- alpha-Rb2Te in Pnma: the study of doping limits (r²SCAN, against HSE06's band edges) n-type doping limit below the conduction-band bottom -0.70 eV, p-type doping limit above the valence-band top 0.07 eV
- BaAl2Te4 in P4/nbm, tetragonal: the study of doping limits (r²SCAN+rVV10, against HSE06's band edges) n-type doping limit below the conduction-band bottom -0.13 eV, p-type doping limit above the valence-band top 0.11 eV, lower doping limit -0.13 eV
- Cu2HgSiTe3Se in Cm, monoclinic: the study of doping limits (r²SCAN+rVV10, against HSE06's band edges) n-type doping limit below the conduction-band bottom 0.30 eV, p-type doping limit above the valence-band top -0.16 eV, higher doping limit 0.30 eV
- Ba3Ga4O9 in P-1: the study of doping limits (r²SCAN, against HSE06's band edges) n-type doping limit below the conduction-band bottom 0.05 eV, p-type doping limit above the valence-band top 1.11 eV
- Sr3BiBr3 in Pm-3m: the study of doping limits (r²SCAN+rVV10, against HSE06's band edges) n-type doping limit below the conduction-band bottom -0.48 eV, p-type doping limit above the valence-band top 0.57 eV
- Ca2In2O5 in Pnma, orthorhombic: the study of doping limits (r²SCAN, against HSE06's band edges) n-type doping limit below the conduction-band bottom -0.27 eV, p-type doping limit above the valence-band top 0.99 eV
- copper antimony ditelluride in Pnma, orthorhombic: the study of doping limits (r²SCAN+rVV10, against HSE06's band edges) n-type doping limit below the conduction-band bottom 0.39 eV, p-type doping limit above the valence-band top -0.30 eV
- Ag2ZnSnSe2S2 in C2, monoclinic: the study of doping limits (r²SCAN+rVV10, against HSE06's band edges) n-type doping limit below the conduction-band bottom 0.259 eV, p-type doping limit above the valence-band top -0.01 eV
- scrutinyite (plumbic oxide): the study of doping limits (r²SCAN+rVV10, against HSE06's band edges) n-type doping limit below the conduction-band bottom -3.151 eV
- ZnIn2SnSb4 in I-42m, tetragonal: the study of doping limits (r²SCAN, against HSE06's band edges) n-type doping limit below the conduction-band bottom -0.158 eV, p-type doping limit above the valence-band top -0.12 eV
- Ba2SrWO6 in C2/m, monoclinic: the study of doping limits (r²SCAN, against HSE06's band edges) n-type doping limit below the conduction-band bottom -0.11 eV, p-type doping limit above the valence-band top 1.31 eV
- SrPt4As6 in C2/c, monoclinic: the study of doping limits (r²SCAN, against HSE06's band edges) n-type doping limit below the conduction-band bottom -0.82 eV, p-type doping limit above the valence-band top -1.08 eV, lower doping limit -1.08 eV